Fe2Sb (space group No. 129) | r²SCAN+SOC | orbital magnetic moment of antimony with spins along c: 0.003 μB | μ_orb of Sb (spins ∥ a): 0.004 μB
Rh6MnSc (space group No. 123) | DFT (r2SCAN) | partial DOS of Sc 3d states at EF per eV and Sc atom: 0.32 | partial DOS of Mn 3d states at EF per eV and Mn atom: 0.38 | partial DOS of Rh 4d states at EF per eV and Rh atom: 0.83
RuCo4Hf5 (space group No. 123) | DFT (r2SCAN) | abs(m_spin) on Hf (SOC): 0.14 μB | abs(m_spin) on Co (SOC): 1.45 μB | net spin magnetic moment including spin–orbit interaction: 4.01 μB per formula unit
Ca2Cu3ZnAl4 (space group P-4m2) | DFT (r2SCAN) | modulus of elasticity in shear: 28.8 GPa | elastic modulus: 76.7 GPa | Poisson's ratio: 0.33 | ρ_calc: 4.08 g/cm^3 | K: 75.1 GPa | elastic anisotropy index Aᵁ: 0.39
RuCo2ScB (space group No. 123) | DFT (r2SCAN) | number of 2p electrons per boron atom in filled states: 2.7 | EF-referenced center of mass of the occupied B 2p partial DOS: -4.17 eV
PdRh3Ti8 (space group No. 123) | DFT (r2SCAN) (remark: metallic, and in good metals electrons carry most of the heat) | bulk modulus divided by modulus of rigidity: 2.07 | longitudinal sound velocity: 6.19 km s⁻¹ | sound velocity vT (shear mode): 3.36 km s⁻¹ | mean sound velocity vm: 3.75 km s⁻¹ | characteristic Debye temperature Θ: 448 K | glass limit of κ_lat: 1.2 W/m·K
B2 AuMg | DFT (r2SCAN) | Fermi-level density of states g(EF) in the presence of SOC: 0.27 per eV per atom
C14H34CuN4O18S2 (space group P-1) | r²SCAN+rVV10 | magnetization M: 0.01 μB/atom
C4H4BrCuO4PS (space group No. 14) | r²SCAN+rVV10 | hole mass parallel to the c-axis: 1.9 m_0 | hole effective mass along b: 8.4 m_0
Pt2InGe2 (space group C2/m) | DFT (r2SCAN) | imaginary part of the dielectric constant due to interband transitions at 0.5 eV: 20 | imaginary part of the dielectric constant due to interband transitions at 0.75 eV: 21 | imaginary part of the dielectric constant due to interband transitions at 1 eV: 24 | imaginary part of the dielectric constant due to interband transitions at 1.25 eV: 20 | imaginary part of the dielectric constant due to interband transitions at 1.5 eV: 21 | imaginary part of the dielectric constant due to interband transitions at 2 eV: 25
C28H16N4O2S2 (space group P-1) | r²SCAN+rVV10 | hole effective mass at 9° from the normal to the ab plane: 1.9 m_0 | m* of holes at 9° from the a-axis: 4.0 m_0 | hole mass 2° off the (010) normal: 26 m_0
AlV3H3 (space group No. 223) | DFT (r2SCAN) | mean V Bader volume: 11.2 Å3 | mean Al Bader volume: 14.3 Å3 | mean H Bader volume: 4.7 Å3
CaPdGeO5 (space group C2/c) | DFT (r2SCAN) (remark: elastically unstable) | elastic stiffness constant C44: 20.0 GPa | elastic stiffness constant C55: 78.5 GPa | elastic stiffness constant C66: 14.3 GPa | elastic stiffness constant C15: 48.1 GPa | elastic stiffness constant C25: 2.7 GPa | elastic stiffness constant C35: -20.3 GPa
Au6ScY5 (space group No. 71) | DFT (r2SCAN) | intraband plasma frequency: 4.54 eV | vF,rms: 5.69 ×10⁵ m/s | product of electrical resistivity ρ and carrier mean free path λ: 14.3 ×10⁻¹⁶ Ω m² | plasma frequency along the direction where it is lowest: 4.49 eV | maximum plasma frequency: 4.60 eV | resistivity × MFP along the best axis: 13.7 ×10⁻¹⁶ Ω m²
Ti3GeC (space group Pnma) | DFT (r2SCAN) | imaginary part of the dielectric constant due to interband transitions at 0.5 eV: 46 | imaginary part of the dielectric constant due to interband transitions at 0.75 eV: 34 | imaginary part of the dielectric constant due to interband transitions at 1 eV: 24 | imaginary part of the dielectric constant due to interband transitions at 1.25 eV: 20 | imaginary part of the dielectric constant due to interband transitions at 1.5 eV: 17 | imaginary part of the dielectric constant due to interband transitions at 2 eV: 18
InBiO3 (space group No. 148) | DFT (r2SCAN) | r²SCAN bandgap excluding SOC: 2.15 eV
PtMnLi4O6 (space group No. 5) | r²SCAN+U | average spin moment ms per Mn site including the moments it induces: 3 μB
Co2Sr4BaN4 (space group No. 130) | DFT (r2SCAN) | electric field gradient Vzz at N: 1.91 ×10²¹ V/m² | quadrupole asymmetry parameter for nitrogen: 0.88 | abs(CQ) for N: 0.946 MHz | highest-frequency N NQR line: 0.918 MHz
InPd2BaSb (space group No. 129) | DFT (r2SCAN) | intraband plasma frequency: 4.18 eV | vF,rms: 4.74 ×10⁵ m/s | product of electrical resistivity ρ and carrier mean free path λ: 14.9 ×10⁻¹⁶ Ω m² | plasma frequency along the direction where it is lowest: 3.68 eV | maximum plasma frequency: 4.41 eV | resistivity × MFP along the best axis: 13.2 ×10⁻¹⁶ Ω m²
EuKGeS4 (space group No. 4) | r²SCAN+rVV10 | calculated energy gap Eg in the insulating spin channel: 3.11 eV
RuCoBiSrO6 (space group No. 7) | r²SCAN+U | abs(m_spin) on Co (SOC): 2.59 μB | abs(m_spin) on Ru (SOC): 1.44 μB
TaSr2O3N (space group No. 63) | DFT (r2SCAN) | modulus of elasticity in shear: 77.5 GPa | elastic modulus: 196 GPa | Poisson's ratio: 0.27 | ρ_calc: 6.72 g/cm^3 | K: 139 GPa | elastic anisotropy index Aᵁ: 0.17
CsCl-type LaAs | r²SCAN+rVV10 | Fermi-level density of states: 0.26 per eV per atom
SrO2H2 (space group No. 62) | DFT (r2SCAN) | number of 2p electrons per oxygen atom in filled states: 5.2 | O 2p-band center vs. VBM (occupied states): -1.56 eV | number of 1s electrons per hydrogen atom in filled states: 0.3 | H 1s-band center vs. VBM (occupied states): -4.45 eV
Ba5V3O12F (space group P63/m) | r²SCAN shifted to the HSE06 gap | static index of refraction (electronic only): 1.85 | high-frequency dielectric constant: 3.42 | n at 589 nm: 1.89 | birefringence in the long-wavelength limit: 0.002 | optical birefringence at 589 nm: 0.003 | Abbe no.: 35
CaEu(CN2)Cl2 (space group Cm) | hybrid DFT (HSE06) | calculated band-gap energy: 3.39 eV
IrZrSc2 (space group No. 62) | DFT (r2SCAN) | Fermi-level density of states: 1.05 per eV per atom
ZnRh2NiC (space group No. 123) | DFT (r2SCAN) | partial DOS of Ni 3d states at EF per eV and Ni atom: 0.21 | partial DOS of Rh 4d states at EF per eV and Rh atom: 0.16 | partial DOS of Zn 3d states at EF per eV and Zn atom: 0.002 | partial DOS of C 2p states at EF per eV and C atom: 0.044
MnLi2OF3 (space group No. 76) | r²SCAN+U | abs(CQ) for O: 4.53 MHz | highest-frequency O NQR line: 1.25 MHz
Zr3TiN4 (space group R-3m) | DFT (r2SCAN) | imaginary part of the dielectric constant due to interband transitions at 0.5 eV: 55 | imaginary part of the dielectric constant due to interband transitions at 0.75 eV: 14 | imaginary part of the dielectric constant due to interband transitions at 1 eV: 6.0 | imaginary part of the dielectric constant due to interband transitions at 1.25 eV: 3.5 | imaginary part of the dielectric constant due to interband transitions at 1.5 eV: 2.4 | imaginary part of the dielectric constant due to interband transitions at 2 eV: 1.5
PaLiI6 (space group No. 5) | r²SCAN+rVV10 | hole effective mass along b: 0.73 m_0 | hole effective mass along a direction 10° from [101]: 1.0 m_0 | hole effective mass along a direction 10° from [10−1]: 7.8 m_0
Ba3Te2 (space group No. 166) | r²SCAN+rVV10 | bulk modulus: 21 GPa